β-SbO2 (C2/c), (001) surface, 9.1 Å film by SevenNet-0 (machine-learned potential) -> surface energy σ 1.21 J/m^2
Ge<sub>5</sub>Si<sub>3</sub>C<sub>2</sub> (010) surface (Cm, #8), t<sub>film</sub> = 7.3 Å by PET-MAD-S 1.6 (machine-learned potential) -> surface energy σ 1.12 J/m^2
CoNiSi4 (C2/m), (001) surface, 6.4 Å film by r²SCAN (remark: doubtful: it includes the strain energy of another functional's geometry) -> surface energy σ 1.96 J/m^2
MgZn2O3 (C2), (100) surface, 4.8 Å film by rigid-ion Morse (force field) -> surface energy σ 1.29 J/m^2
Mo<sub>2</sub>WSi<sub>6</sub> (001) surface (C222, #21), t<sub>film</sub> = 13.2 Å by optB88-vdW (remark: doubtful: it includes the strain energy of another functional's geometry) -> surface energy σ 2.04 J/m^2
Bi<sub>2</sub>O<sub>2</sub>S (100) surface (I4/mmm, #139), t<sub>film</sub> = 3.8 Å by PBE+D3 -> surface energy σ 0.57 J/m^2
Fe2PtPd (Pmmm), (110) surface, 8.7 Å film by LDA (remark: doubtful: it includes the strain energy of another functional's geometry) -> surface energy σ 2.28 J/m^2
KF (Fm-3m), (001) surface, 5.3 Å film by PET-MAD-S 1.6+D3(BJ) (machine-learned potential) -> surface energy σ 0.34 J/m^2
Zn<sub>2</sub>CaSi<sub>2</sub> (100) surface (Imm2, #44), t<sub>film</sub> = 4.1 Å by SevenNet-0 (machine-learned potential) -> surface energy σ 0.61 J/m^2
Al<sub>3</sub>Co<sub>2</sub> (100) surface (C2/m, #12), t<sub>film</sub> = 14.8 Å by PET-OMat-S (machine-learned potential) (remark: doubtful: the cells may differ in a second way, such as a distortion that only some of them made, so their differences needn't come from the stated change) -> surface energy σ 0.81 J/m^2
W2GeSi3 (Amm2), (010) surface, 11.5 Å film by r²SCAN -> surface energy σ 2.27 J/m^2
zinc blende ZnSe (110) surface (F-43m, #216), t<sub>film</sub> = 11.9 Å by PET-OMat-S (machine-learned potential) -> surface energy σ 0.31 J/m^2; vs observed: surface energy 0.6 J/m² ((110) face, fracture energy, fracture experiments)
Al<sub>4</sub>TaTi (010) surface (Amm2, #38), t<sub>film</sub> = 3.9 Å by PET-OMat-S (machine-learned potential) -> surface energy σ 1.75 J/m^2
WC (001) surface (Cmcm, #63), t<sub>film</sub> = 7.4 Å by PET-OMAD-S (machine-learned potential) -> surface energy σ 3.38 J/m^2; vs observed: WC (P-6m2): mean surface energy 2.8 J/m²
AlRu<sub>2</sub>Nb (110) surface (Fm-3m, #225), t<sub>film</sub> = 6.5 Å by GGA-PBEsol -> surface energy σ 2.79 J/m^2
WZ InAs (10-10) surface, t<sub>film</sub> = 14.9 Å by GGA-PBEsol -> surface energy σ 0.47 J/m^2; vs observed: InAs (F-43m): surface energy 0.43 J/m² (single crystal, (110) face, indentation)
Si<sub>2</sub>CGe (11-20) surface (R3m, #160), t<sub>film</sub> = 5.0 Å by MACE-MPA-0 (machine-learned potential) -> surface energy σ 0.86 J/m^2
η-Sn<sub>4</sub>Au (001) surface (Ccce, #68), t<sub>film</sub> = 13.0 Å by GGA-PBE (remark: doubtful: it includes the strain energy of another functional's geometry) -> surface energy σ 0.43 J/m^2
Hg<sub>2</sub>Cd<sub>3</sub>Se<sub>5</sub> (100) surface (I-4m2, #119), t<sub>film</sub> = 4.3 Å by PET-OMAD-S (machine-learned potential) -> surface energy σ 0.23 J/m^2
MoReS2Te2 (Imm2), (110) surface, 10.1 Å film by PET-OMat-S (machine-learned potential) -> surface energy σ 0.55 J/m^2
InLiSe<sub>2</sub> (010) surface (Pna2<sub>1</sub>, #33), t<sub>film</sub> = 12.6 Å by GGA-PBEsol -> surface energy σ 0.40 J/m^2
Al3BiAsSb (11-20) (P3m1), 4.3 Å thick layer by GGA-PBEsol -> surface energy σ 0.48 J/m^2
ZnMgO<sub>2</sub> (110) surface (P4/mmm, #123), t<sub>film</sub> = 12.6 Å by rigid-ion Morse (force field) -> surface energy σ 1.05 J/m^2
Li<sub>4</sub>PH (001) surface (I4<sub>1</sub>/a, #88), t<sub>film</sub> = 6.0 Å by WC (remark: doubtful: it includes the strain energy of another functional's geometry) -> surface energy σ 0.72 J/m^2
Al<sub>5</sub>Ag<sub>2</sub> (11-20) surface (R-3m, #166), t<sub>film</sub> = 7.2 Å by SevenNet-0 (machine-learned potential) -> surface energy σ 0.73 J/m^2
alpha-Pt<sub>2</sub>Si (100) surface, t<sub>film</sub> = 7.9 Å by PET-OMat-S (machine-learned potential) -> surface energy σ 1.45 J/m^2
FeB2 (Pnma), (100) surface, 4.8 Å film by MACE-MPA-0 (machine-learned potential) -> surface energy σ 1.82 J/m^2
CuPt-ordered AlGaAs<sub>2</sub> (11-20) surface, t<sub>film</sub> = 10.0 Å by revPBE+D3(BJ) (remark: doubtful: it includes the strain energy of another functional's geometry) -> surface energy σ 1.08 J/m^2
B2 AlNi (110) surface (Pm-3m, #221), t<sub>film</sub> = 10.0 Å by GGA-PBE (remark: doubtful: it includes the strain energy of another functional's geometry) -> surface energy σ 1.48 J/m^2
GaInN<sub>2</sub> (11-20) surface (P3m1, #156), t<sub>film</sub> = 5.0 Å by PET-OMat-S (machine-learned potential) -> surface energy σ 1.32 J/m^2
TaNbAl6 (C2/m), (010) surface, 9.6 Å film by r²SCAN (remark: doubtful: it includes the strain energy of another functional's geometry) -> surface energy σ 2.17 J/m^2
MnLiAs (100) surface (P4/nmm, #129), t<sub>film</sub> = 9.6 Å by MACE-MPA-0 (machine-learned potential) (remark: not the ground state) -> surface energy σ 0.64 J/m^2